When Nb2CF2 (P-3m1) is calculated with r2SCAN, the E<sub>form</sub> is -1.88 eV per atom.
We ran r2SCAN on Ag<sub>4</sub>Mg<sub>6</sub>Ba (P-6m2) and found that its calculated band-gap energy is 0.00 eV.
When Ca5Al2Si2N8 (Pbcn) is calculated with r2SCAN, the shear modulus G is 82 GPa and the Young modulus is 206 GPa.
We ran r2SCAN on In<sub>2</sub>ZnAs<sub>2</sub>Se (Imm2) and found that its E<sub>form</sub> is -0.51 eV per atom.
We ran the RPA on formation and cohesion (on r2SCAN's orbitals) on TiScGe<sub>4</sub> (Amm2) (remark: from hcp Ti) and found that its E<sub>f</sub> (RPA) is -0.46 eV per atom.
When Al<sub>4</sub>CdSb<sub>4</sub>S (R3m) is calculated with r2SCAN, the shear modulus G is 29 GPa and the Young modulus is 75 GPa.
When Y<sub>2</sub>CaS<sub>2</sub>F<sub>4</sub> (I4/mmm) is calculated with r2SCAN+U, scaled to measurement, the Mn²⁺ luminescence energy from r2SCAN+U is 2.48 eV.
We ran r2SCAN on In<sub>6</sub>Pt<sub>4</sub>Ca (P-6m2) and found that its volume is 20.8 Å^3/atom.